Computed values

r2SCAN molecular dynamics gives the recoil ejection of O from the surface of bare p(2×2) buckled-dimer (100) surface of germanium modified by adding 3.1 oxygen atoms per square nanometer (kick along the outward normal to the O atom, which has 2 O-Ge bonds to the surface and lies 0.13 Å below the highest atom, 1.28 nm² cell at 0 K, one trajectory after a recoil of 7.963 eV) a force pulling the O back (at 5.55 fs) of 2.06 eV/Å, a force pulling the O back (at 11.51 fs) of 4.17 eV/Å, a force pulling the O back (at 17.35 fs) of 4.44 eV/Å, a force pulling the O back (at 26.32 fs) of 2.19 eV/Å, a force pulling the O back (at 37.54 fs) of 1.18 eV/Å and a force pulling the O back (at 50.85 fs) of 0.80 eV/Å.